Computed values

We ran r²SCAN on Mo2LaO7F (P2/c) (remark: without LO-TO splitting) and found that its ω_max(Γ) is 967 cm^-1.

When free carriers (electrons) in K2S5 (P212121) is calculated with HSE06 + spin-orbit coupling, the S (600 K, doping 1e+18 cm⁻³) is -670 uV/K, the S (600 K, doping 1e+19 cm⁻³) is -472 uV/K, the S (600 K, doping 1e+20 cm⁻³) is -277 uV/K and the S (600 K, doping 1e+21 cm⁻³) is -100 uV/K.